- Sr3Zr2NbO9 (P-3m1): GGA-PBE (remark: doubtful: the cell and its end members may not have kept one structure) energy of mixing from SrNbO3 and SrZrO3 in the Pm-3m structure 18.23 meV/atom
- Sr2ZrNbO6 (Fm-3m): GGA-PBEsol (remark: doubtful: the cell and its end members may not have kept one structure) energy of mixing from SrNbO3 and SrZrO3 in the Pm-3m structure 15.47 meV/atom